Ni$_{2}$Ti$_{3}$Si$_{4}$(0 0 1) slab [No. 12], 20.4 Å film by AM05 => electron work function 3.59 eV
In$_{2}$Se, slab model of the (001) surface, about 9 Å thick, with Li for the outermost In by DFT (PBEsol) => electron work function 2.66 eV
Al$_{3}$Pd$_{2}$Nb(1 0 1) slab [No. 123], 14.1 Å film by r2SCAN+SOC => electron work function 4.45 eV
MgIrRhAl [F-43m], (110) surface, 4.3 Å film by HSE12s => electron work function 4.40 eV
IrB$_{2}$(1 0 0) slab [No. 59], 7.8 Å film by HSE03 => electron work function 5.22 eV
ScAuZnAl [F-43m], (110) surface, 6.8 Å film by optB88-vdW => electron work function 4.34 eV
Al$_{6}$GaAg$_{2}$(1 0 0) slab [No. 12], 4.2 Å film by WC => electron work function 4.36 eV
Al$_{4}$InRh$_{5}$(1 0 1) slab [No. 123], 8.7 Å film by DFT-LDA => electron work function 3.93 eV
Ge$_{2}$C(1 0 0) slab [No. 119], 5.2 Å film by DFT (PBEsol) => electron work function 5.01 eV
PdCo$_{5}$(1 1 0) slab [No. 123], 7.2 Å film by DFT (PBEsol) => electron work function 4.81 eV
Al$_{2}$Cu$_{3}$Au(0 0 1) slab [No. 141], 5.7 Å film by HSE06 hybrid DFT (remark: doubtful) => electron work function 4.48 eV
GaMn$_{2}$W(1 1 0) slab [No. 225], 8.3 Å film by mBEEF (remark: doubtful) => electron work function 4.83 eV
Al$_{4}$NiIr$_{2}$Ru(1 1 0) slab [No. 99], 8.4 Å film by r2SCAN meta-GGA => electron work function 4.94 eV
Ir$_{2}$Cr(0 0 1) slab [No. 63], 6.4 Å film by r2SCAN+rVV10 => electron work function 5.31 eV
W4Mo3 [R3m], (11-20) surface, 4.4 Å film by r2SCAN meta-GGA => electron work function 4.52 eV
AgBaSi, slab model of the (11$\bar{2}$0) surface, about 11 Å thick (on the ordered crystal's own axes), with Cu for the outermost Ag by DFT (PBEsol) => electron work function 3.07 eV
PdTiSi(1 1 0) slab [No. 62], 4.8 Å film by r2SCAN meta-GGA => electron work function 4.51 eV
Al$_{4}$Cr$_{2}$Zr(1 0 1) slab [No. 139], 3.9 Å film by DFT (PBEsol) => electron work function 4.40 eV
AuPd$_{5}$(0 1 0) slab [No. 12], 16.6 Å film by HSE12s => electron work function 4.76 eV
Sr4Au2N [I4/mmm], (100) surface, 5.1 Å film by DFT (PBEsol) => electron work function 2.59 eV
Cu$_{2}$PtMn(1 0 0) slab [No. 139], 3.7 Å film by DFT (PBEsol) => electron work function 4.50 eV
UBaTe$_{4}$(1 0 0) slab [No. 12], 12.3 Å film by DFT (PBEsol) => electron work function 3.92 eV
Mg2HfGa5 [I4/mmm], (100) surface, 4.0 Å film by r2SCAN meta-GGA => electron work function 3.99 eV
Nb4V2C3 [P31m], (10-10) surface, 4.6 Å film by r2SCAN meta-GGA => electron work function 3.38 eV